First-principles data

r2SCAN predicts that Ca2IrZnN (P4/mmm) has a Ca-3d N(E_F) per eV per Ca atom of 0.23, an Ir-5d N(E_F) per eV per Ir atom of 0.19, a Zn-3d N(E_F) per eV per Zn atom of 0.002 and a N-2p N(E_F) per eV per N atom of 0.10.